Computed values

bare bixbyite In2O3(111), Mo atom (in F5Mo; bonded to 5 F, and to O of the surface) of reacted MoF6 (split into F5MoO (with O from the slab, on In) and F (on In)), coverage 0.56 per nm²
functional: PBEsol ΔSCF on r2SCAN+rVV10 geometries
remark: its lab check passed, but had no case like this; its calibration, in a metal, may not carry over; other products may be lower; less sure, as electrons probably drifted into a level that the hole pulls down; functionals disagree widely; less sure for a transition metal in a compound
E_B(Mo 3d5/2) (adsorbate-free surface E_vac = 0, calibrated to one experimental line): 238.45 eV

Ga-site-doped GaAs (F-43m) with 6.9×10²⁰ Al atoms per cm³ (3.12% of that sublattice), periodic array of neutral dopants, at the undoped r2SCAN lattice, no spin-orbit coupling
functional: TASK on r2SCAN geometries
remark: the same calculation in HSE06 missed its lab check
calculated doped-minus-undoped band gap difference using the host-like band edges: 0.047 eV

β-Ga2O3 (C2/m), Fe on Ga's site next to interstitial H, on the Ga site with 6 O neighbours at a mean 2.00 Å, net spin 4 μB at charge +2 and 5 μB at charge +1
functional: HSE06
remark: the pair isn't bound at some charges
(2+/+) charge transition level above the VBM: 0.32 eV
(2+/+) charge transition level below the CBM: 3.89 eV

CuCl2(001), reaction Cu* + 2 Cl* + 2 CH3COOH(g) → Cu vacancy + Cu(CH3COO)2(g) + 2 HCl(g) at a top Cu atom (originally bonded to 4 Cl), 1.67 nm² cell
functional: HSE06-D3(BJ)//r2SCAN+rVV10
remark: r2SCAN+rVV10 missed its lab check on which materials etch; a lower magnetic state may exist; its electronic state is in doubt
total reaction energy per atom removed: 3.81 eV

P63mc phase of ZnO incorporating 1.2×10²¹ Bi atoms per cm³ in place of 2.78% of its Zn atoms, periodic array of neutral dopants, at the undoped r2SCAN lattice, no spin-orbit coupling
functional: r2SCAN
remark: the same calculation in HSE06 missed its lab check
optical band gap widening of the undoped host with the same number of electrons in the rigid-band model: 1.353 eV
optical mass for the same number of electrons added to the frozen bands of the undoped host: 0.470 m_e
unscreened plasma energy of the undoped host in the rigid-band approximation at the same electron concentration: 1.86 eV

amorphous InGaZnO_x (In/Ga/Zn molar ratio 2/1/2), O atom (neighbours Ga at 1.95 Å (which has 4 O), Ga at 1.99 Å (4 O), Zn at 2.11 Å (5 O), In at 2.33 Å (5 O); 1.64 Å from the defect) at an O vacancy (charge +2; the missing O was bonded to 2 In, 1 Ga and 1 Zn; nearest metals Ga at 1.6 Å, Zn at 1.9 Å, In at 2.5 Å, In at 2.7 Å and In at 3.3 Å), 1 eV broadening, energy scale calibrated to ZnO's measured peak
functional: r2SCAN with half a core hole
remark: such values missed their lab check; a learned potential made the glass; includes a lasting rearrangement of the glass
leading-edge position of the O K-edge XAS at σ_abs = 0.25 Mb: 531.67 eV
absorption-weighted mean photon energy ⟨E⟩ at the O K edge from 528 to 548 eV: 538.75 eV
E_peak (O K-edge XAS, peak 1 of 2): 533.7 eV
O K-edge XAS peak position (peak 2 of 2): 545.3 eV

perovskite phase of KTaO₃, (110) film at 0% biaxial strain, space group Pm-3m
functional: G0W0@PBEsol on r2SCAN+rVV10 geometries
remark: not checked against measurements
calculated electronic band gap: 3.8 eV

Σ11 (113)[1-10] symmetric tilt grain boundary in fcc Ir, pulled along its normal at 0 K with the lateral lattice held, 22-site bicrystal 2.7 Å across at its narrowest with boundaries 13 Å apart, 450 eV cutoff, strain counted from the clean bicrystal's length
functional: r2SCAN
remark: less sure, as a step didn't converge; a rearranged structure's, as it gave way in part first, so it may depend much on the loading steps
most-stretched Ir–Ir bond length at peak stress: 5.13 Å
radius of the largest void, to the nearest nucleus, at the highest stress: 2.6 Å
largest lateral slip between neighbouring atoms at the highest stress: 2.2 Å

cubic nickel disilicide (Fm3̄m), V_Si–F complex, F next to 1 Si and 1 Ni, including the vacancy's formation, F taken from HF with release of H2, removed Si referred to the pure element
functional: RPBE on rescaled r2SCAN geometries
remark: not checked against measurements
energy of solution ΔE_sol (ZPE not included): 2.07 eV
solution energy including r2SCAN zero-point energy: 2.03 eV

O-adsorbed Nb(110) (θ = 1.1 O/nm², initially adsorbate-free surface), 0.92 nm² cell
functional: r2SCAN+rVV10
n_bb,broken per simulation cell: 0

SiMe3(NMe2) adsorbed on β-Si3N4(0001) with 6.0 Cl and 6.0 NH per nm², coverage 0.67 per nm², intact
functional: RPBE-D3//r2SCAN+rVV10
remark: not checked against measurements
adsorption energy E_ads (negative = exothermic): -0.41 eV

atomic H adsorbed on Si-terminated IrSi(011) (axes b < a < c) precovered with 7.6 Si per nm², 1.57 nm² cell
functional: rev-vdW-DF2
q_ads (Bader): -0.63 e
Δφ on adsorption: -0.05 eV
wavenumber of the stiffest harmonic adsorbate mode: 2062 cm^-1

W(110)-(2×1)-O (θ = 1/2, 3-fold hollow sites), N atom (in H3N2; bonded to 2 H and N, and to W of the surface) of the adsorbed product of the step N2H4 → NHNH2* + H* (N2H4 dissociates at a bond to H), coverage 0.88 per nm²
functional: PBEsol ΔSCF on r2SCAN+rVV10 geometries
remark: not checked against measurements; the product may have lower forms
work-function-corrected N 1s BE shift (adsorbate-free surface Φ added) relative to N bonded to 2 H and N in gas-phase N₂H₄: -0.02 eV

hexagonal lanthana, Zr_La-Hᵢ associate, in its lowest form at each charge
functional: r2SCAN
remark: not checked against measurements
relaxation volume for q = +2, E_F at the VBM: 3.1 Å³
V_rel (q = +2, E_F = CBM): 3.7 Å³
sensitivity of the defect formation energy to biaxial tensile strain in the (001) plane, charge state +2, electron chemical potential at the VBM: 122 meV/%
dE_f/dε for uniaxial stress ∥ [100] (ε > 0 in tension, q = +2, E_F = E_VBM, min. over orientations): -10 meV/%
maximum strain derivative of the defect formation energy over orientations, uniaxial tension along [100], charge state +2, Fermi level at the VBM: 40 meV/%

indium(III) phosphide, Si_P center, charge 0, spin 1/2, about Cs symmetry, nucleus: P with 4 In at 2.56 to 2.57 Å, 4.2 Å from the atom with the most spin, mean of 2 alike
functional: DD-PBE0 on HSE06 geometries
remark: sensitive to the k-mesh
atomic spin population (Voronoi partitioning): 0.052 electrons

the reaction H2O* → OH* + H* on Rh(211) precovered with 1.7 acac per nm², 1.78 nm² cell, acac: acetylacetonate
functional: harmonic transition-state theory on optB88-vdW//rev-vdW-DF2
remark: the same calculation in rev-vdW-DF2 missed its lab check on clean surfaces' barriers
log10(k_1/s⁻¹), forward step, T = 200 °C: 5.2
log10(k_1/s⁻¹), forward step, T = 300 °C: 6.6
log10(k_1/s⁻¹), forward step, T = 400 °C: 7.5
common logarithm of the rate constant of the back reaction in s⁻¹ per site, at 300 °C and unit coverages: 3.6

H in place of one Rh atom 4.3 Å below the Al/Rh-terminated RhAl(110) surface, H sits at the side of the vacancy, whose formation is included
functional: BEEF-vdW on rescaled rev-vdW-DF2 geometries
remark: the same calculation in rev-vdW-DF2 missed its lab check on pure metals
substitution energy of H for Rh, H from gaseous ½ H₂, Rh returned to solid Rh: 3.01 eV

V on Ru's site in amorphous Ru70Ta30, mean over sites
functional: PBEsol on r2SCAN geometries
remark: not checked against measurements; a learned potential made the glass
E_sub with μ_V and μ_Ru set to the bulk elements: -0.34 eV

the reactant complex of the gas-phase protolysis RhF6 + H2O2 → Rh(OOH)F5 + HF, quartet
functional: ωB97X-D3(BJ)
r(Rh–F) of the scissile bond: 1.97 Å
rhodium-fluorine bond order from Mayer analysis for the bond that the reaction breaks: 0.49
r(H–O) of the scissile bond: 1.10 Å
hydrogen-oxygen bond order from Mayer analysis for the bond that the reaction breaks: 0.70
Rh-O internuclear distance for the bond formed in going from reactants to products: 3.72 Å
MBO of the Rh–O bond that forms in the reaction: 0.00

gaseous PtMe2(cod), name: (1,5-cyclooctadiene)dimethylplatinum
functional: G0W0@ωB97X-D3(BJ)//ωB97X-D3(BJ)
remark: not checked against measurements
vertical ionization energy from occupied level 19 (counted from the HOMO, degenerate levels as one): 17.6 eV
vertical ionization energy from occupied level 20 (counted from the HOMO, degenerate levels as one): 18.5 eV
vertical ionization energy from occupied level 21 (counted from the HOMO, degenerate levels as one): 19.9 eV
vertical ionization energy from occupied level 22 (counted from the HOMO, degenerate levels as one): 20.8 eV
vertical ionization energy from occupied level 23 (counted from the HOMO, degenerate levels as one): 21.9 eV
vertical ionization energy from occupied level 24 (counted from the HOMO, degenerate levels as one): 22.6 eV

reaction Al(CH3CH(CH2)CH3)3Cl* + ZrCp2Cl* → Zr(CH3CH(CH2)CH3)Cp2Cl* + Al(CH3CH(CH2)CH3)2Cl* on Al-terminated D023-ZrAl3(110)
functional: optB88-vdW//rev-vdW-DF2
remark: this method puts whole depositions too far uphill
ΔE_rxn (species adsorbed separately): 0.33 eV

amorphous In-Ga-Zn oxide (In:Ga:Zn = 1:3:6), Ga atom (bonded to 4 O; 3.58 Å from the defect) at an O vacancy (charge +2; the missing O was bonded to 4 Zn; nearest metals Zn at 2.4 Å, Zn at 2.8 Å, Zn at 3.0 Å, Zn at 3.1 Å and Ga at 3.6 Å)
functional: r2SCAN
remark: such values missed their lab check; a learned potential made the glass; includes a lasting rearrangement of the glass
C_Q(⁷¹Ga): 17.8 MHz
quadrupolar asymmetry parameter η_Q: 0.29

amorphous InGaZnO_x (In/Ga/Zn molar ratio 5/1/6), In atom (with a share of the trapped electrons; neighbours O at 2.08, 2.16 and 2.19 Å; H at 2.24 Å; nearest metal Zn at 2.56 Å; 1.97 Å from the defect) at an O vacancy with one H 3.7 Å away (charge -1; as H on metal; the missing O was bonded to 2 In and 2 Zn; the metals nearest to the vacant site are Zn at 1.8 Å, In at 2.0 Å, Zn at 2.3 Å, In at 2.7 Å and In at 3.4 Å)
functional: r2SCAN
remark: a learned potential made the glass; it may ionize in a larger cell; metals trap two of the electrons, and in HSE06 such forms are almost never as stable as charge +1
increase in s-electron count within the atomic sphere relative to the same atom without the defect: 0.12

Si₃H₈* on Ni/Si-terminated NiSi(111) with 1.9 EtCp/nm², 1.54 nm² cell
functional: rev-vdW-DF2
q_ads (Bader): -0.18 e
Δφ on adsorption: 0.00 eV
wavenumber of the stiffest harmonic adsorbate mode: 2175 cm^-1